r2SCAN+rVV10 run on Sc2 Te4 V1 (Cm) finished: mean phonon frequency (Sc) = 193 cm-1, mean phonon frequency (V) = 171 cm-1, mean phonon frequency (Te) = 107 cm-1
r2SCAN+U run on Fe1 O24 P6 Ti4 (P1̄) finished: mean phonon frequency (Fe) = 167 cm-1, mean phonon frequency (Ti) = 333 cm-1, mean phonon frequency (P) = 644 cm-1, mean phonon frequency (O) = 509 cm-1